{"compound": "Ba2AuP3", "space_group": "P2_1/c", "method": "r²SCAN+rVV10", "average Bader volume of Ba [Å3]": 26.3, "average Bader volume of Au [Å3]": 25.9, "average Bader volume of P [Å3]": 25.0}
{"compound": "monoclinic double perovskite Sr2NiTeO6", "method": "r²SCAN+U", "abs(m_spin) on Ni (SOC) [Bohr magnetons]": 1.71}
{"compound": "Tl3NpSn2S6", "space_group": "C2/m", "method": "r²SCAN+rVV10", "net magnetic moment μ [μB per atom]": 0.0}
{"compound": "PbMnI4", "space_group": "C2/m", "method": "r²SCAN+U+rVV10", "hole DOS mass m_dh [m0]": 1.1, "effective density of states in the valence band at 300 K [cm⁻³]": 2.9e+19, "separation of the two highest valence bands in the VBM spin channel [eV]": 0.20}
{"compound": "C8H11Cl3CuN4O3", "space_group": "P-1", "method": "r²SCAN+rVV10 shifted to the HSE06 gap", "refractive index at 589 nm for light polarized at 40° to a": 1.67, "index of refraction at 589 nm along a principal axis tilted 45° from b": 1.82, "refractive index at 589 nm at 36° to the c axis": 1.87}
{"compound": "La3Ag4Au4", "space_group": "Immm", "method": "DFT (r2SCAN)", "reflectance at a wavelength of 450 nm [%]": 44, "reflectance at a wavelength of 550 nm [%]": 54, "reflectance at a wavelength of 633 nm [%]": 61, "reflectance at a wavelength of 650 nm [%]": 63}
{"compound": "La2YSnO", "space_group": "P4/mmm", "method": "DFT (r2SCAN)", "DOS(E_F) (with SOC) [per eV per atom]": 0.74}
{"compound": "Tl2BaS2", "space_group": "R-3m", "method": "hybrid DFT (HSE06)", "computed E_g (direct) [eV]": 2.27, "computed band gap with SOC [eV]": 2.05, "computed spin-orbit-corrected direct band-gap energy [eV]": 2.05}
{"compound": "Sr3GaIrO7", "space_group": "Cm", "method": "DFT (r2SCAN)", "abs(m_spin) on Ir (SOC) [Bohr magnetons]": 0.69, "total spin moment (SOC included) [μB per formula unit]": 1.79}
{"compound": "K4Cu3Cl10", "space_group": "I4/mmm", "method": "r²SCAN+U", "maximum sphere-projected spin moment [Bohr magnetons]": 0.47}
{"compound": "CaRhAl5", "space_group": "P4/mmm", "method": "DFT (r2SCAN)", "Ca-3d N(E_F) per eV per Ca atom": 0.35, "Rh-4d N(E_F) per eV per Rh atom": 0.26, "Al-3p N(E_F) per eV per Al atom": 0.25}
{"compound": "Fe2Co13", "space_group": "P-1", "method": "DFT (r2SCAN)", "formation energy from the elements [eV atom⁻¹]": 0.0}
{"compound": "Cs2MnZrS4", "space_group": "Fddd", "method": "r²SCAN+rVV10 shifted to the HSE06 gap", "refractive index along the a axis at 589 nm": 2.17, "n_b(589 nm)": 2.00, "n_c(589 nm)": 1.97}
{"compound": "MgMn4O8", "space_group": "C2/m", "method": "r²SCAN+U shifted to the HSE06 gap", "refractive index (589 nm, nearly ⊥ bc plane)": 2.26, "refractive index at 589 nm at 10° to the c axis": 2.49, "n_b(589 nm)": 2.64}
{"compound": "Pt7CuGe2", "space_group": "I4/mmm", "method": "DFT (r2SCAN)", "cell volume per atom [Å³/atom]": 16}
{"compound": "HfPt2Cu", "space_group": "Pmmn", "method": "DFT (r2SCAN)", "resistivity–mean free path product along the worst axis [×10⁻¹⁶ Ω m²]": 21.8}